Calculations on an O atom (bonded to 3 Ga at 1.83 to 1.91 Å) in a-Ga2O3 (quenched structure 4, no defects) with LAK on r²SCAN geometries (remark: such values missed their lab check; a learned potential made the glass) yield a quadrupole coupling C_Q of ¹⁷O of 4.93 MHz.
With DFT-r2SCAN, we obtain for YRu4Sn6 [I-42m] (r2SCAN structure) a product ρλ of resistivity and mean free path (constant mean free path, along a) of 42.8 ×10⁻¹⁶ Ω m², a product ρλ of resistivity and mean free path (constant mean free path, along c) of 34.0 ×10⁻¹⁶ Ω m² and a product ρλ of resistivity and mean free path (constant mean free path, from the conductivity's mean over directions) of 39.4 ×10⁻¹⁶ Ω m².